Computed values

At the r2SCAN level, Hf2WIrO8(100) (#35) (10.2 Å thick film) shows an average nearest-neighbour interatomic distance of 1.949 angstrom, a vertical distance between the film's topmost and bottommost nuclei of 9.495 angstrom and a separation of the closest pair of atoms of 1.810 angstrom.
According to HSE06, lutetium(III) telluride(001) (#70) (12.6 Å thick film) has an average nearest-neighbour interatomic distance of 2.949 angstrom, a vertical distance between the film's topmost and bottommost nuclei of 10.89 angstrom and a separation of the closest pair of atoms of 2.890 angstrom.
At the r2SCAN level, Ta2Rh3(010) (#43) (13.1 Å thick film) shows an average nearest-neighbour interatomic distance of 2.546 angstrom, a vertical distance between the film's topmost and bottommost nuclei of 12.16 angstrom and a separation of the closest pair of atoms of 2.420 angstrom.
At the HSE06 level, the (100) surface of RbAg2Cl3 (Immm) (8.5 Å film) shows an average nearest-neighbour interatomic distance of 2.659 angstrom, a vertical distance between the film's topmost and bottommost nuclei of 6.867 angstrom and a separation of the closest pair of atoms of 2.503 angstrom.